First-principles data

ωB97M-V//ωB97X-D3(BJ) predicts that the gas-phase ligand exchange IrF6 + SiCl4 → IrClF5 + SiCl3F has an Eckart-barrier tunneling enhancement factor at the highest saddle point at 100 °C of 1, an Eckart-barrier tunneling enhancement factor at the highest saddle point at 200 °C of 1, an Eckart-barrier tunneling enhancement factor at the highest saddle point at 300 °C of 1 and an Eckart-barrier tunneling enhancement factor at the highest saddle point at 400 °C of 1.
ωB97M-V//ωB97X-D3(BJ) (ωB97X-V for some structures) gives the protonolysis reaction WF6(g) + HCOOH(g) → W(HCOO)F5(g) + HF(g) an Eckart-barrier tunneling enhancement factor at the highest saddle point at 100 °C of 1, an Eckart-barrier tunneling enhancement factor at the highest saddle point at 200 °C of 1, an Eckart-barrier tunneling enhancement factor at the highest saddle point at 300 °C of 1 and an Eckart-barrier tunneling enhancement factor at the highest saddle point at 400 °C of 1.
ωB97M-V//ωB97X-D3(BJ) gives the gas-phase reaction MoO2Br2 + Si(OOH)(OSiH3)3 → MoO2(OOSi(OSiH3)3)Br + HBr (second reactant: a molecular model of a hydroperoxide; surface modeled: silica) (remark: another of the model's groups binds in the highest saddle, which may lie too low) an Eckart-barrier tunneling enhancement factor at the highest saddle point at 100 °C of 1.4, an Eckart-barrier tunneling enhancement factor at the highest saddle point at 200 °C of 1.3, an Eckart-barrier tunneling enhancement factor at the highest saddle point at 300 °C of 1.2 and an Eckart-barrier tunneling enhancement factor at the highest saddle point at 400 °C of 1.1.
ωB97M-V//ωB97X-D3(BJ) gives the gas-phase reaction MoO2Br2 + Si(OCH3)(OSiH3)3 → MoO2(CH3O)Br + SiBr(OSiH3)3 (second reactant: a molecular model of a methoxy group; surface modeled: silica) an Eckart-barrier tunneling enhancement factor at the highest saddle point at 100 °C of 1, an Eckart-barrier tunneling enhancement factor at the highest saddle point at 200 °C of 1, an Eckart-barrier tunneling enhancement factor at the highest saddle point at 300 °C of 1 and an Eckart-barrier tunneling enhancement factor at the highest saddle point at 400 °C of 1.
ωB97M-V//ωB97X-D3(BJ) gives the gas-phase ligand exchange SiH2Cl2 + SiH2Cl2 → SiHCl3 + SiH3Cl an Eckart-barrier tunneling enhancement factor at the highest saddle point at 100 °C of 1, an Eckart-barrier tunneling enhancement factor at the highest saddle point at 200 °C of 1, an Eckart-barrier tunneling enhancement factor at the highest saddle point at 300 °C of 1 and an Eckart-barrier tunneling enhancement factor at the highest saddle point at 400 °C of 1.
ωB97M-V//ωB97X-D3(BJ) predicts that the ligand redistribution NbF5(g) + BCl3(g) → NbClF4(g) + BCl2F(g) has an Eckart-barrier tunneling enhancement factor at the highest saddle point at 100 °C of 1, an Eckart-barrier tunneling enhancement factor at the highest saddle point at 200 °C of 1, an Eckart-barrier tunneling enhancement factor at the highest saddle point at 300 °C of 1 and an Eckart-barrier tunneling enhancement factor at the highest saddle point at 400 °C of 1.
ωB97M-V//ωB97X-D3(BJ) predicts that the gas-phase reaction NH3 + SiH(NH2)3 → H2 + Si(NH2)4 (second reactant: a molecular model of a hydride on nitride; surface modeled: silicon nitride) has an Eckart-barrier tunneling enhancement factor at the highest saddle point at 100 °C of 3.7, an Eckart-barrier tunneling enhancement factor at the highest saddle point at 200 °C of 2.1, an Eckart-barrier tunneling enhancement factor at the highest saddle point at 300 °C of 1.6 and an Eckart-barrier tunneling enhancement factor at the highest saddle point at 400 °C of 1.4.
ωB97M-V//ωB97X-D3(BJ) predicts that the gas-phase reaction MoCl5 + SiF(OH)(OSiH3)2 → Mo(OSiF(OSiH3)2)Cl4 + HCl (second reactant: a molecular model of a silanol beside a fluoride; surface modeled: silica) has an Eckart-barrier tunneling enhancement factor at the highest saddle point at 100 °C of 1.3, an Eckart-barrier tunneling enhancement factor at the highest saddle point at 200 °C of 1.2, an Eckart-barrier tunneling enhancement factor at the highest saddle point at 300 °C of 1.1 and an Eckart-barrier tunneling enhancement factor at the highest saddle point at 400 °C of 1.1.
ωB97M-V//ωB97X-D3(BJ) gives the gas-phase protolysis Pt(CH2CHCH2)2 + CH3OH → Pt(CH2CHCH2)(CH3O) + CH3CHCH2 an Eckart-barrier tunneling enhancement factor at the highest saddle point at 100 °C of 1, an Eckart-barrier tunneling enhancement factor at the highest saddle point at 200 °C of 1, an Eckart-barrier tunneling enhancement factor at the highest saddle point at 300 °C of 1 and an Eckart-barrier tunneling enhancement factor at the highest saddle point at 400 °C of 1.
ωB97M-V//ωB97X-D3(BJ) gives the gas-phase reaction WF6 + C6H5OH → W(OC6H5)F5 + HF (second reactant: a molecular model of a phenolic hydroxyl; surface modeled: an oxidised carbon mask, or a resist) an Eckart-barrier tunneling enhancement factor at the highest saddle point at 100 °C of 1.1, an Eckart-barrier tunneling enhancement factor at the highest saddle point at 200 °C of 1, an Eckart-barrier tunneling enhancement factor at the highest saddle point at 300 °C of 1 and an Eckart-barrier tunneling enhancement factor at the highest saddle point at 400 °C of 1.
ωB97M-V//ωB97X-D3(BJ) predicts that the conversion of CuCl(g) and CH3(g) into Cu(g) and CH3Cl(g) via abstraction has an Eckart-barrier tunneling enhancement factor at the highest saddle point at 100 °C of 1.2, an Eckart-barrier tunneling enhancement factor at the highest saddle point at 200 °C of 1.1, an Eckart-barrier tunneling enhancement factor at the highest saddle point at 300 °C of 1.1 and an Eckart-barrier tunneling enhancement factor at the highest saddle point at 400 °C of 1.1.
ωB97M-V//ωB97X-D3(BJ) gives the gas-phase reaction Ru(cyclo[CHCHCHCHN])(EtCp) + Si(OH)(NH2)3 → Ru(cyclo[CHCHCHCHN])(OSi(NH2)3) + EtCpH (second reactant: a molecular model of a silanol on nitride; surface modeled: silicon nitride; EtCpH: 1-ethylcyclopentadiene) (remark: another of the model's groups binds in the highest saddle, which may lie too low) an Eckart-barrier tunneling enhancement factor at the highest saddle point at 100 °C of 1, an Eckart-barrier tunneling enhancement factor at the highest saddle point at 200 °C of 1, an Eckart-barrier tunneling enhancement factor at the highest saddle point at 300 °C of 1 and an Eckart-barrier tunneling enhancement factor at the highest saddle point at 400 °C of 1.
ωB97M-V//ωB97X-D3(BJ) predicts that the gas-phase reaction Ru(tmm)(CO)2 + SiH3NHSiH3 → RuH(N(SiH3)2)(tmm)(CO)2 (second reactant: a molecular model of an imide bridge; surface modeled: silicon nitride; tmm: trimethylenemethane) has a κ_Eckart (singlet path, highest TS, 100 °C) of 1, a κ_Eckart (singlet path, highest TS, 200 °C) of 1, a κ_Eckart (singlet path, highest TS, 300 °C) of 1 and a κ_Eckart (singlet path, highest TS, 400 °C) of 1.
ωB97M-V//ωB97X-D3(BJ) (ωB97X-V for some structures) gives the gas-phase silylation Ni(acac)2 + SiH4 → Ni(SiH3)(acac) + Hacac (Hacac: acetylacetone (enol), acac: acetylacetonate) an Eckart-barrier tunneling enhancement factor at the highest saddle point at 100 °C of 1, an Eckart-barrier tunneling enhancement factor at the highest saddle point at 200 °C of 1, an Eckart-barrier tunneling enhancement factor at the highest saddle point at 300 °C of 1 and an Eckart-barrier tunneling enhancement factor at the highest saddle point at 400 °C of 1.
ωB97M-V//ωB97X-D3(BJ) predicts that the gas-phase reaction HfCpCl3 + B(OH)(OSiH3)2 → Hf(OB(OSiH3)2)Cl3 + CpH (second reactant: a molecular model of boron's hydroxyl; surface modeled: silica) (remark: another of the model's groups binds in the highest saddle, which may lie too low) has an Eckart-barrier tunneling enhancement factor at the highest saddle point at 100 °C of 3.9, an Eckart-barrier tunneling enhancement factor at the highest saddle point at 200 °C of 2.2, an Eckart-barrier tunneling enhancement factor at the highest saddle point at 300 °C of 1.7 and an Eckart-barrier tunneling enhancement factor at the highest saddle point at 400 °C of 1.5.
ωB97M-V//ωB97X-D3(BJ) gives the gas-phase reaction Si(CH3)3(N(CH3)2) + cyclo[NHSiH2NHSiH2] → Si(CH3)3(cyclo[NSiH2NHSiH2]) + HN(CH3)2 (second reactant: a molecular model of a silazane ring of two Si; surface modeled: silicon nitride) an Eckart-barrier tunneling enhancement factor at the highest saddle point at 100 °C of 1, an Eckart-barrier tunneling enhancement factor at the highest saddle point at 200 °C of 1, an Eckart-barrier tunneling enhancement factor at the highest saddle point at 300 °C of 1 and an Eckart-barrier tunneling enhancement factor at the highest saddle point at 400 °C of 1.
ωB97M-V//ωB97X-D3(BJ) predicts that the silyl-transfer reaction SiF4 + Si2H6 → SiH3SiF3 + SiH3F in the gas phase has an Eckart-barrier tunneling enhancement factor at the highest saddle point at 100 °C of 1, an Eckart-barrier tunneling enhancement factor at the highest saddle point at 200 °C of 1, an Eckart-barrier tunneling enhancement factor at the highest saddle point at 300 °C of 1 and an Eckart-barrier tunneling enhancement factor at the highest saddle point at 400 °C of 1.
ωB97M-V//ωB97X-D3(BJ) predicts that the vapor-phase oxidative addition (OA) step RhCl(PF3) + CH4 → RhH(CH3)Cl(PF3) has a κ_Eckart (singlet path, highest TS, 100 °C) of 1.6, a κ_Eckart (singlet path, highest TS, 200 °C) of 1.3, a κ_Eckart (singlet path, highest TS, 300 °C) of 1.2 and a κ_Eckart (singlet path, highest TS, 400 °C) of 1.2.
ωB97M-V//ωB97X-D3(BJ) predicts that the gas-phase reaction Hf(CH3O)3Cp + Si(NH2)4 → Hf(NHSi(NH2)3)(CH3O)3 + CpH (second reactant: a molecular model of an amino group; surface modeled: silicon nitride) (remark: another of the model's groups binds in the highest saddle, which may lie too low) has an Eckart-barrier tunneling enhancement factor at the highest saddle point at 100 °C of 2.5, an Eckart-barrier tunneling enhancement factor at the highest saddle point at 200 °C of 1.7, an Eckart-barrier tunneling enhancement factor at the highest saddle point at 300 °C of 1.5 and an Eckart-barrier tunneling enhancement factor at the highest saddle point at 400 °C of 1.3.
ωB97M-V//ωB97X-D3(BJ) predicts that the gas-phase ligand exchange Al(CH3)2Cl + Si2H6 → AlH(CH3)Cl + CH3SiH2SiH3 has an Eckart-barrier tunneling enhancement factor at the highest saddle point at 100 °C of 1.1, an Eckart-barrier tunneling enhancement factor at the highest saddle point at 200 °C of 1.1, an Eckart-barrier tunneling enhancement factor at the highest saddle point at 300 °C of 1 and an Eckart-barrier tunneling enhancement factor at the highest saddle point at 400 °C of 1.
ωB97M-V//ωB97X-D3(BJ) gives the gas-phase abstraction RhCl(CO)2 + CH3 → Rh(CO)2 + CH3Cl an Eckart-barrier tunneling enhancement factor at the highest saddle point at 100 °C of 1.4, an Eckart-barrier tunneling enhancement factor at the highest saddle point at 200 °C of 1.2, an Eckart-barrier tunneling enhancement factor at the highest saddle point at 300 °C of 1.1 and an Eckart-barrier tunneling enhancement factor at the highest saddle point at 400 °C of 1.1.
ωB97M-V//ωB97X-D3(BJ) gives the gas-phase protolysis Rh(C2H4)2Cp + CH3OH → Rh(C2H4)2(CH3O) + CpH an Eckart-barrier tunneling enhancement factor at the highest saddle point at 100 °C of 1, an Eckart-barrier tunneling enhancement factor at the highest saddle point at 200 °C of 1, an Eckart-barrier tunneling enhancement factor at the highest saddle point at 300 °C of 1 and an Eckart-barrier tunneling enhancement factor at the highest saddle point at 400 °C of 1.
ωB97M-V//ωB97X-D3(BJ) gives the gas-phase reaction Al(CH3)3 + SiF(OSiH3)3 → Al(CH3)2F + Si(CH3)(OSiH3)3 (second reactant: a molecular model of a fluoride; surface modeled: silica) an Eckart-barrier tunneling enhancement factor at the highest saddle point at 100 °C of 1, an Eckart-barrier tunneling enhancement factor at the highest saddle point at 200 °C of 1, an Eckart-barrier tunneling enhancement factor at the highest saddle point at 300 °C of 1 and an Eckart-barrier tunneling enhancement factor at the highest saddle point at 400 °C of 1.
ωB97M-V//ωB97X-D3(BJ) predicts that the gas-phase silylation Ir(acac)(CO)2 + SiHCl3 → Ir(SiCl3)(CO)2 + Hacac (Hacac: acetylacetone (enol), acac: acetylacetonate) has an Eckart-barrier tunneling enhancement factor at the highest saddle point at 100 °C of 1, an Eckart-barrier tunneling enhancement factor at the highest saddle point at 200 °C of 1, an Eckart-barrier tunneling enhancement factor at the highest saddle point at 300 °C of 1 and an Eckart-barrier tunneling enhancement factor at the highest saddle point at 400 °C of 1.
ωB97M-V//ωB97X-D3(BJ) predicts that the gas-phase reaction MoOF4 + Si(OOH)(OSiH3)3 → MoO(OOSi(OSiH3)3)F3 + HF (second reactant: a molecular model of a hydroperoxide; surface modeled: silica) (remark: another of the model's groups binds in the highest saddle, which may lie too low) has an Eckart-barrier tunneling enhancement factor at the highest saddle point at 100 °C of 1.3, an Eckart-barrier tunneling enhancement factor at the highest saddle point at 200 °C of 1.2, an Eckart-barrier tunneling enhancement factor at the highest saddle point at 300 °C of 1.1 and an Eckart-barrier tunneling enhancement factor at the highest saddle point at 400 °C of 1.1.
ωB97M-V//ωB97X-D3(BJ) gives the gas-phase oxidative addition Ir(acac) + CH3OH → IrH(CH3O)(acac) (acac: acetylacetonate) an Eckart-barrier tunneling enhancement factor at the highest saddle point at 100 °C of 1, an Eckart-barrier tunneling enhancement factor at the highest saddle point at 200 °C of 1, an Eckart-barrier tunneling enhancement factor at the highest saddle point at 300 °C of 1 and an Eckart-barrier tunneling enhancement factor at the highest saddle point at 400 °C of 1.
ωB97M-V//ωB97X-D3(BJ) gives the gas-phase silylation HfCl4 + SiH4 → Hf(SiH3)Cl3 + HCl an Eckart-barrier tunneling enhancement factor at the highest saddle point at 100 °C of 1.1, an Eckart-barrier tunneling enhancement factor at the highest saddle point at 200 °C of 1.1, an Eckart-barrier tunneling enhancement factor at the highest saddle point at 300 °C of 1 and an Eckart-barrier tunneling enhancement factor at the highest saddle point at 400 °C of 1.
ωB97M-V//ωB97X-D3(BJ) gives the ligand redistribution Nb(CH3)3Cl2(g) + Si2H6(g) → NbH(CH3)3Cl(g) + SiH3SiH2Cl(g) an Eckart-barrier tunneling enhancement factor at the highest saddle point at 100 °C of 1, an Eckart-barrier tunneling enhancement factor at the highest saddle point at 200 °C of 1, an Eckart-barrier tunneling enhancement factor at the highest saddle point at 300 °C of 1 and an Eckart-barrier tunneling enhancement factor at the highest saddle point at 400 °C of 1.
ωB97M-V//ωB97X-D3(BJ) (ωB97X-V for some structures) predicts that the gas-phase abstraction Ni(tmeda)Cl2 + SiH3 → Ni(tmeda)Cl + SiH3Cl (tmeda: tetramethylethylenediamine) has an Eckart-barrier tunneling enhancement factor at the highest saddle point at 100 °C of 1, an Eckart-barrier tunneling enhancement factor at the highest saddle point at 200 °C of 1, an Eckart-barrier tunneling enhancement factor at the highest saddle point at 300 °C of 1 and an Eckart-barrier tunneling enhancement factor at the highest saddle point at 400 °C of 1.
ωB97M-V//ωB97X-D3(BJ) gives the gas-phase reaction MoOCl4 + cyclo[OSiH2OSiH2OSiH2] → MoO(OSiH2OSiH2OSiH2Cl)Cl3 (second reactant: a molecular model of a siloxane ring of three Si; surface modeled: silica) an Eckart-barrier tunneling enhancement factor at the highest saddle point at 100 °C of 1, an Eckart-barrier tunneling enhancement factor at the highest saddle point at 200 °C of 1, an Eckart-barrier tunneling enhancement factor at the highest saddle point at 300 °C of 1 and an Eckart-barrier tunneling enhancement factor at the highest saddle point at 400 °C of 1.
ωB97M-V//ωB97X-D3(BJ) gives the gas-phase reaction Al(CH3CH(CH3)O)(CH3)2 + SiCl(OSiH3)3 → Al(CH3)2Cl + Si(OSiH3)3(OCH(CH3)2) (second reactant: a molecular model of a chloride; surface modeled: silica) an Eckart-barrier tunneling enhancement factor at the highest saddle point at 100 °C of 1, an Eckart-barrier tunneling enhancement factor at the highest saddle point at 200 °C of 1, an Eckart-barrier tunneling enhancement factor at the highest saddle point at 300 °C of 1 and an Eckart-barrier tunneling enhancement factor at the highest saddle point at 400 °C of 1.
ωB97M-V//ωB97X-D3(BJ) predicts that the gas-phase reaction HfCp2Cl2 + cyclo[CH2SiH2CH2SiH2] → Hf(CH2SiH2CH2SiH2Cl)Cp2Cl (second reactant: a molecular model of a carbosilane ring of two Si; surface modeled: a low-k organosilicate) (remark: another of the model's groups binds in the highest saddle, which may lie too low) has an Eckart-barrier tunneling enhancement factor at the highest saddle point at 100 °C of 1, an Eckart-barrier tunneling enhancement factor at the highest saddle point at 200 °C of 1, an Eckart-barrier tunneling enhancement factor at the highest saddle point at 300 °C of 1 and an Eckart-barrier tunneling enhancement factor at the highest saddle point at 400 °C of 1.